## Ni2Cu3Pt3Al2 (space group Pm, #6)
r2SCAN+rVV10 results
remark: doubtful: it includes the strain energy of another functional's geometry
E_form: -0.25 eV atom⁻¹